DFT results

| Formula | Symmetry | System | Theory | Result |
|---|---|---|---|---|
| Cd2Zn4S2TeSe3 | Cm | -2% uniaxial strain along [001] | Stillinger-Weber (force field) | mean atomic volume 24.2 Å^3/atom |
| B6P5As | Cm | +2.25% [001]/[010] shear strain | evGW@r2SCAN | theoretical E_gap 1.80 eV |
| Mg4Au3In | R-3m | - | DFT-PBEsol | bulk modulus K 78 GPa |
| Mg6Rh4ZnCdSi4 | Cm | - | SevenNet-l3i5 (machine-learned potential) | mean atomic volume 16.7 Å^3/atom |